Simulation summary

lutetium trichloride (P63/m) by HSE06+D3 (remark: doubtful: it relaxed to a cell whose proportions differ from the given one's by over 8%) -> computed band gap 5.5 eV
HfSeH2 (R3m) by PBEsol -> C33 257.9 GPa, C44 57.13 GPa, VRH Poisson's ratio 0.227, speed of sound (longitudinal, polycrystalline) 4.839 km/s, polycrystalline shear wave velocity 2.875 km/s, elastic-constant Debye temperature TD 418.6 K
VCo4Ga3 (I4/mmm) by PET-OMat-S (machine-learned potential) -> C44 102.4 GPa, VRH Poisson's ratio 0.331, speed of sound (longitudinal, polycrystalline) 5.494 km/s, polycrystalline shear wave velocity 2.764 km/s, elastic-constant Debye temperature TD 403.3 K
Sn3Ge2C7 (P3m1) by PBEsol -> D(E) averaged from about 0.4 eV below to about 0.4 eV above EF 0.079 states/eV per atom
Hf3W2Se9Te (P3m1) by rVV10 -> D(E) averaged from about 0.4 eV below to about 0.4 eV above EF 0.338 states/eV per atom
Ca2NbO4 (I4/mmm) by HSE06 -> D(E) averaged from about 0.2 eV below to about 0.2 eV above EF 0.357 states/eV per atom
SbB4N5 (I-4) by SevenNet-l3i5 (machine-learned potential) (remark: doubtful: the cell is unstable against strain in DFT) -> G_VRH 158.4 GPa, E_Hill 410.6 GPa, C11 493.5 GPa, C12 217.1 GPa, C13 263.7 GPa, C33 559.7 GPa
MnHgTe2 (R-3m), UUDD spin arrangement by r2SCAN (remark: doubtful) -> energy difference ΔE with respect to the FM-initialised solution 100.8 meV per Mn atom